First-principles data

r2SCAN+rVV10 shifted to the HSE06 gap predicts that C19H12O2S2 (C2/c) has a direct optical absorption onset E_onset at 1 μm⁻¹ of 3.44 eV, a theoretical absorption threshold measured from the band-gap energy of 0.05 eV, a direct optical absorption onset E_onset at 10 μm⁻¹ of 3.51 eV, an α_dir(589 nm) of 0.00 per μm and a photovoltaic efficiency limit of a 0.5 μm film from direct optical transitions of 1.5 %. r2SCAN predicts that SrNiIrAl5 (Imm2) (remark: metallic, and in good metals electrons carry most of the heat) has a B/G of 1.58, a P-wave velocity V_P of 5.23 km s⁻¹, a shear-wave speed c_s of 3.07 km s⁻¹, a mean sound speed of 3.40 km s⁻¹, a Debye temperature of 385 K and a glass limit of κ_lat of 0.91 W/mK. r2SCAN+rVV10 predicts that La6PtBr10 (P-1) has an energy above hull (E_hull) of 19 meV per atom, a cohesive energy of 4.71 eV atom⁻¹, a ρ_calc of 5.40 g/cm³ and a spin-orbit-corrected formation energy per atom of -1.980 eV atom⁻¹. r2SCAN predicts that CrRh4Al3 (Pmmm) has an avg. Bader vol. (Cr) of 9.9 Å³, an avg. Bader vol. (Rh) of 20.4 Å³ and an avg. Bader vol. (Al) of 5.2 Å³. r2SCAN+rVV10 predicts that monoclinic indium monoselenide has an effective mass of electrons of 0.26 m_0. Experimentally, InSe (phase not stated) has an electron mass of 0.143 m_e. r2SCAN gives NiAuAl (I4mm) a real part of the dielectric constant at a wavelength of 633 nm of -9.6 and an imaginary part of the dielectric constant at a wavelength of 633 nm of 12. r2SCAN gives Tl2MgSnO6 (R3) a formation energy from the elements of -1.54 eV atom⁻¹. r2SCAN+rVV10 gives Sr2Pd3Sb2 (P2_1/c) an electronic DOS at the Fermi energy of 0.16 per eV per atom. r2SCAN gives Ac3BiSn4O14 (R-3m) a volume of 14.5 Å³ per atom. r2SCAN gives Hf6PdGa2 (P-62m) an ε_2^inter(3 eV) of 15 and an ε_2^inter(5 eV) of 9.5. r2SCAN+rVV10 shifted to the HSE06 gap gives CsSrNdBr6 (P-31c) a n(0) of 1.70, an electronic part of the relative permittivity (ε_el) of 2.88, a refractive index at a wavelength of 589 nm of 1.73, an optical anisotropy Δn in the long-wavelength limit of 0.004, an optical anisotropy Δn (589 nm) of 0.004 and a V-number of 31. r2SCAN+rVV10 predicts that Au2SbTe2 (P-3m1) has a mean Bader effective charge Q_B of Au of -0.43 e, a mean Bader effective charge Q_B of Sb of 0.63 e and a mean Bader effective charge Q_B of Te of 0.11 e. r2SCAN gives Ba6PtAg (P-31c) a d ln μ/d ln V of the magnetic moment μ of -0.12 and an inverse volume compressibility of 12.5 GPa. r2SCAN predicts that La5YS6 (C2/m) has a width of the hyperbolic region of 0.00 eV and a ⟨ε_2^inter⟩ (800–2500 nm) of 4.5. r2SCAN gives Y8Ge5Bi (I-4) a plasma energy ħω_p of 1.34 eV, a r.m.s. Fermi speed of 1.81 ×10⁵ m/s, a ρ_0 × λ of 55.9 ×10⁻¹⁶ Ω m², a minimum plasma frequency of 1.19 eV, a max. plasma freq. of 1.60 eV and a ρ × λ (best axis) of 40.6 ×10⁻¹⁶ Ω m². r2SCAN predicts that Hf3PdPt2ZnIn2 (Amm2) has a volume of 18.4 Å³ per atom.